a free-standing (011) film of 8 cation layers cut from monoclinic (P21/c) ZrO2, with 3 H2O taken up on each face per 38 Å² cell | LDA on r²SCAN+rVV10 geometries (remark: not checked against measurements) | formation energy relative to monoclinic P21/c bulk and gas-phase H₂O at 0 K: -156.6 meV per cation
freestanding HfO₂ membrane with (001) faces and 6 cation layers, derived from the monoclinic P21/c polymorph, 3 H₂O(ads) per side per cell, cell area 26 Å² | LDA on r²SCAN+rVV10 geometries (remark: not checked against measurements) | formation energy relative to monoclinic P21/c bulk and gas-phase H₂O at 0 K: -291.3 meV per cation
a free-standing (110) film of 8 cation layers cut from polar orthorhombic (Pca21) Hf0.5Zr0.5O2, polar axis c, Hf and Zr in alternate planes, with 3 H2O taken up on each face per 37 Å² cell | one-shot HSE06 on r²SCAN+rVV10 orbitals and geometries (remark: not checked against measurements) | formation energy relative to monoclinic P21/c bulk and gas-phase H₂O at 0 K: -10.1 meV per cation | parent-crystal ΔE vs. bulk monoclinic (P21/c): 66.7 meV per cation